Calculated properties

amorphous Ga-Zn oxide (Ga:Zn = 1:2), Ga atom (with a share of the trapped electrons; neighbours O at 1.89, 1.91 and 1.99 Å; nearest metal Zn at 2.37 Å; 4.7 Å from the defect) at interstitial H (charge -1; as a hydroxyl; nearest metals Zn at 2.4 Å, Zn at 2.5 Å, Zn at 2.6 Å, Zn at 2.6 Å and Ga at 3.2 Å)
functional: HSE06 ΔSCF on r2SCAN geometries
remark: not checked against measurements; a learned potential made the glass; metals trap two of the electrons, and in HSE06 such forms are almost never as stable as charge +1; includes a lasting rearrangement of the glass; without the cell's charged background, about 0.2 eV higher per unit of positive charge
ΔBE(Ga 2p) relative to the Ga mean in the defect-free film: -0.92 eV

reaction HI* → H* + I* on Ru/Si-terminated CsCl-type RuSi(110) precovered with 5.1 I per nm², surface cell area 0.97 nm²
functional: optB88-vdW//rev-vdW-DF2
remark: the same calculation in rev-vdW-DF2 missed its lab check on clean surfaces' barriers
activation energy from the adsorbed reactant: 0.26 eV